Calculations on the (100) surface of TiNb5 (Cmmm) (4.6 Å film) with r2SCAN yield an average DOS within approximately ±0.2 eV of the Fermi level of 1.381 states/eV per atom.

With PBEsol, we obtain for VCo3Ga2 (P4/mmm) a volume per atom of 11 A^3/atom.

Calculations on a (001)-oriented slab of In6GaBi2 (around 8 Å in thickness, indices relative to the ordered structure's axes, outermost In exchanged for Sn) with r2SCAN (remark: doubtful) yield an average DOS within approximately ±0.2 eV of the Fermi level of 0.572 states/eV per atom.

With PET-MAD-S 1.6 (machine-learned potential), we obtain for La2VAsO8 (I-4m2) a volume per atom of 15 A^3/atom.

Calculations on a neutral Se-on-Te antisite (3-fold site) in a sheet of Te2Se (48-atom cell, Se-rich) with PBEsol yield a formation energy E_f of 0.0 eV.

With r2SCAN, we obtain for Ba-site Rb (Rb_Ba) in K2BaBiH (No. 10) (1 of 6 replaced) a calculated width of the largest electronic gap close to EF of 0.972 eV and a calculated electronic gap between occupied and empty levels of 0.000 eV.

With r2SCAN+rVV10, we obtain for a neutral vacancy on the Zr sublattice (V_Zr) (next to 2 S and 4 Se) in HfZrSSe3 (No. 10) (24-atom supercell, referenced to the pure elements) a formation energy E_f of 7.8 eV.

Calculations on Si substituting for O in 2H-BaNiO3 (P63/mmc) (1 in 18) with DD-r2SCANH yield a calculated electronic gap between occupied and empty levels of 1.893 eV, a net spin magnetic moment per cell of 4 μB and a largest on-site spin moment of 0.950 μB.

Calculations on Mn3IrRhSe8 (No. 8) with HSE06 (remark: not the ground state) yield a magnetic moment per atom of 0.8 μB per atom.

With HSE06, we obtain for the (100) surface of Sr2HfS4 (No. 55) (slab thickness = 18.2 Å) a calculated minimum vertical band gap of 2.455 eV.

Calculations on TaNbSn4 (No. 97) with HSE06 yield an average DOS within approximately ±0.4 eV of the Fermi level of 0.448 states/eV per atom and an excess enthalpy over a mechanical mixture of I4/mcm TaSn2 and I4/mcm NbSn2 of -1.897 meV atom⁻¹.

Calculations on MgZn3STe3 (No. 6) with HSE06 yield a calculated width of the largest electronic gap close to EF of 1.520 eV and a calculated electronic gap between occupied and empty levels of 1.520 eV.